The (110) surface of TiSi2O6 [C2/c] was studied in r2SCAN+rVV10, where its surface energy γ equals 1.5 J/m^2.